Calculated properties

binary-encounter-Bethe (BEB) theory on Hartree-Fock orbitals with an ωB97M-V threshold gives gaseous MgClI (name: chloroiodomagnesium) (remark: not checked against measurements) a maximum total EI cross section of 11.3 Å² and an energy of the electron-impact ionisation cross-section maximum of 56 eV.
ωB97M-V/SMD//B3LYP-D4 gives Si nitride Si-N bond cleavage by H3PO4 + H3O⁺ (Si(NH2)3-N(SiH3)2 cluster, water as solvent) (with 3 extra water molecules treated explicitly, 1 mol L⁻¹ preassembled etchant, via an associative pathway) (remark: this method missed its lab check; probably overstates the barrier, as another protonated group would leave first; ωB97M-V's Si-N barriers are far below those from measured etch rates) a ΔG‡ at 25 °C (maximum rise in G from the reactants or any prior minimum) of 58.3 kJ mol⁻¹ and a log10(k_Eyring/s⁻¹) per bond at 25 °C with 1 mol/L pre-associated etchant of 2.6.
r2SCAN+rVV10 on rev-vdW-DF2 geometries gives an ordered monolayer of the phosphonic acid C18H39O3P (R-PO(OH)2 → RPO3H* + ½ H2, R = octadecyl) on bare Cu(111) substrate (surface density 3.64 molecules per nm², 1 in each cell) (remark: not checked against measurements) a SAM formation energy per molecule vs the unfunctionalized surface and gas-phase precursor (negative if exothermic) of -3.09 eV and a work function of the surface without the monolayer of 4.95 eV.
r2SCAN on r2SCAN+rVV10 geometries gives an N atom (in C4H14N3Sn; bonded to 2 C and Sn; one of 2 alike) of the adsorbed product of the step O-Sn(NMe2)3* + NH3 → O-Sn(NH2)(NMe2)2* + HNMe2 (earlier: Sn(NMe2)4 binds at O-H and loses NMe2 as HNMe2) on SiO2(101) (α-cristobalite, single SiOH: 4.9 nm⁻²) (surface coverage 0.61 nm⁻²) (remark: the product may have lower forms) a ground-state Bader charge of N of -1.25 e, a Bader charge on N in the core-hole state, including the charge of the hole of -1.17 e, a core-hole-induced increase in the adsorbate's Bader electron count (overestimates CT) of 0.11 and a spread of initial-state N 1s binding-energy shifts over like sites (maximum minus minimum) of 0.32 eV.